Computed values

formula  case  method  remark  lower limit of lg(r_TiN(100)/r_SiO₂) at 150 °C  lower limit of lg(r_TiN(100)/r_SiO₂) at 250 °C  lower limit of lg(r_TiN(100)/r_SiO₂) at 350 °C  upper limit of the base-10 logarithm of the uptake rate on TiN(100) relative to SiO₂ at 150 °C  upper limit of the base-10 logarithm of the uptake rate on TiN(100) relative to SiO₂ at 250 °C  upper limit of the base-10 logarithm of the uptake rate on TiN(100) relative to SiO₂ at 350 °C
uncovered TiN(100) compared with amorphous SiO₂ having an OH density of 4.1 nm⁻²  initial uptake of (benzene)(1,3-cyclohexadiene)ruthenium after the inhibitor butanethiol (100 Pa; a full layer wherever it stays), precursor supplied at 10 Pa  transition-state theory on r²SCAN+rVV10 (no better than guessing on published processes)  this method missed its lab check on sticking probabilities; first steps on ideal surfaces, not a film's selectivity; one patch of a glass that a learned potential made; the limits are for a further step that takes 1 s or no time; the slab has a lower form; this approach missed its lab check on selectivity; uptake on SiO2 may be too low; uptake on TiN(100) may be too low  -65.9  -53.2  -44.6  -63.2  -48.4  -38.3